Simulation summary

Pt2MnAl (space group I4/mmm)
functional: r²SCAN
volume: 14.5 Å3/atom

LaNi4Pt(331) surface (space group F-43m)
functional: r²SCAN
E_surf: 1.36 J m⁻²

HfZr2Ni(010) surface (space group Cmcm)
functional: r²SCAN
hydrogen adsorption energy calculated with the r²SCAN functional: -1.26 eV

Ba12MgAu7 (space group R-3)
functional: r²SCAN
shear modulus G: 7 GPa
Young's modulus of elasticity: 19 GPa

Ga3SiCN3 (space group Pm)
functional: G0W0 with spin-orbit coupling
calculated VBM–CBM gap: 4.16 eV

calcite-type InBO3 (space group R-3c)
functional: r2SCAN (on a learned potential's structures, which DFT didn't relax again where its forces were small, with any size correction from that potential's own relaxations)
3D migration barrier of interstitial H: 1.102 eV

Hg4Te3Se(103) surface (space group I-42m)
functional: r2SCAN+rVV10
E_surf: 0.32 J m⁻²

Ca2Pd12Ge7 (space group P-6), (10-10) surface
functional: r²SCAN
E_surf: 1.16 J m⁻²

Pd7Au5 (space group P-4m2)
functional: r²SCAN
volume: 16.0 Å3/atom

monoclinic InTaO4, Cu_i defect
functional: r2SCAN, against HSE06's band edges
donor transition level below the conduction band minimum: 0.64 eV
deepest defect level measured from the nearest band edge: 2.64 eV

AuSb2 (space group C2/c)
functional: r²SCAN
shear modulus G: 18 GPa
Young's modulus of elasticity: 48 GPa

CdBe2Te3 (space group Cmc2_1)
functional: r2SCAN+rVV10
ΔHf: -0.46 eV atom⁻¹

NbW(001) surface (space group Cmmm)
functional: r2SCAN+rVV10
E_surf: 3.23 J m⁻²

Bi2SbTe (space group R-3m)
functional: r2SCAN+rVV10
volume: 32.3 Å3/atom

Mn2FeSi (space group F-43m)
functional: PBEsol
volume: 10.5 Å3/atom

ScFe6Ga6 (space group Immm)
functional: r²SCAN
ρ: 7.37 g/cm3
energy above the lowest-energy combination of other phases: -24 meV atom⁻¹
cohesive energy (E_coh): 4.05 eV atom⁻¹
DOS at EF: 0.40 per eV per atom

Sr6CaZr(BO3)6 (space group R-3)
functional: HSE06
calculated VBM–CBM gap: 6.08 eV

Zr15AlSi16 (space group C2)
functional: r²SCAN
volume: 17.5 Å3/atom

HgGaSbTe (space group R3m), Ag_i defect
functional: the study of a defect (r2SCAN+rVV10, against HSE06's band edges)
energy of formation of the defect with the Fermi energy at the gap centre, in the growth limit that favours it: 0.69 eV
energy to form the interstitial from its elemental reservoir at a mid-gap Fermi level: 0.69 eV

Zr3CdO(021) surface (space group Cmcm)
functional: r²SCAN
E_surf: 1.58 J m⁻²

Ti2VO4 (space group C2/m), element: O
functional: r2SCAN+U
formation energy of a surface O vacancy: 6.06 eV

DyMn2O6 (space group P-31m)
functional: r²SCAN
ρ: 6.10 g/cm3
energy above the lowest-energy combination of other phases: 61 meV atom⁻¹
DOS at EF: 0.63 per eV per atom

Ti3N2(01-12) surface (space group R-3c)
functional: r²SCAN
remark: on (01−12), O next to Ti, H to N
r2SCAN dissociative adsorption energy of H2O (adjacent fragments): -1.79 eV

Hf5Ge4 (space group Pnma), O_i defect
functional: r²SCAN
single-atom oxygen binding energy in the host: 3.18 eV
partial atomic volume of a single added O atom: 7.5 Å³
change in total magnetization of the cell upon insertion of one O atom: 0.00 μB

HfTaN2 (space group Pbcm), S_i defect
functional: r²SCAN
change in total magnetization of the cell upon insertion of one S atom: 0.00 μB

Cr3MnGa2 (space group P4/mmm)
functional: r²SCAN
volume: 14.0 Å3/atom

Zr6Sb2N(112) surface (space group C2/m)
functional: r²SCAN
E_surf: 1.59 J m⁻²

La3SiN (space group Pnma)
functional: r²SCAN
largest atom-resolved magnetic moment: 0.07 μB
spontaneous magnetization: 0.06 T
magnitude of the spin polarisation of the Fermi-level density of states: 6 %

NiGa5 (space group I4/mcm)
functional: PBEsol
bulk modulus B0: 91 GPa

wurtzite InP, C_i defect
functional: r2SCAN+rVV10
single-atom carbon binding energy in the host: -4.47 eV
partial atomic volume of a single added C atom: 15.3 Å³
change in total magnetization of the cell upon insertion of one C atom: 2 μB

Be15CoO16 (space group Cm)
functional: HSE06
calculated VBM–CBM gap: 5.42 eV

Sr2Ni5Cu12 (space group R-3m)
functional: r²SCAN
ρ: 7.90 g/cm3
energy above the lowest-energy combination of other phases: 28 meV atom⁻¹
cohesive energy (E_coh): 3.89 eV atom⁻¹
DOS at EF: 0.44 per eV per atom